Simulation summary

V4Ni5 [I4/mmm, No. 139]; PET-OMat-S (machine-learned potential); C44: 88.95 GPa; Γ-point frequency of the computational cell's topmost phonon branch: 329.0 cm⁻¹; Poisson's ratio (Hill): 0.349; aggregate compressional wave velocity VP: 6.054 km s⁻¹; transverse acoustic velocity vT in polycrystalline form: 2.917 km s⁻¹; θD^el: 429.0 K
IrInO4 [P2/c, No. 13], neutral iridium monovacancy, 24-atom supercell, referenced to the pure elements; AM05 (remark: doubtful: it includes the strain energy of another functional's geometry); E_f: 5.70 eV